According to r2SCAN, a (110)-oriented surface of tetragonal Pd₃Sc₂Y in P4/mmm, No. 123 (9.4 Å film) has a work function Φ of 3.4 eV.
At the LDA level, the (11-20) surface of ZrInSeS in R3m (3.6 Å film) shows a work function Φ of 4.4 eV.
At the HSE06 level, a (111)-oriented surface of cubic CaTl₃ in Pm3̄m, No. 221 (22.0 Å film) shows a work function Φ of 3.5 eV.
According to r2SCAN, the (100) surface of Zr2PdZn2 in P4/mbm (10.0 Å film) has a work function Φ of 3.5 eV.
At the r2SCAN level, the (110) surface of Si4C in I41/amd (9.9 Å film) shows a work function Φ of 4.5 eV.
According to PBEsol, a (101̄1)-oriented surface of hexagonal BaGa₃ in P6₃/mmc, No. 194 (10.9 Å film) has a work function Φ of 3.6 eV.
At the LDA level, a (111)-oriented surface of cubic CrRh₃ in Pm3̄m, No. 221 (6.5 Å film) (remark: doubtful) shows a work function Φ of 5.4 eV.
At the vdW-DF3-opt1 level, a (100)-oriented surface of tetragonal AgLaNiSi₂ in P4/nmm, No. 129 (8.3 Å film) shows a work function Φ of 4.1 eV.
At the r2SCAN+D3(BJ)+SOC level, a (100)-oriented surface of monoclinic In₃Rh₇ in C2/m, No. 12 (13.7 Å film) shows a work function Φ of 4.7 eV.
At the PBEsol level, the (100) surface of YAu in Cmcm (9.2 Å film) shows a work function Φ of 3.3 eV.
According to optPBE-vdW, a (110)-oriented surface of cubic MnTa in Pm3̄m, No. 221 (12.8 Å film) has a work function Φ of 4.8 eV.
At the rev-vdW-DF2 level, a (010)-oriented surface of monoclinic Ge₄MoRu in P2₁/m, No. 11 (7.0 Å film) shows a work function Φ of 4.7 eV.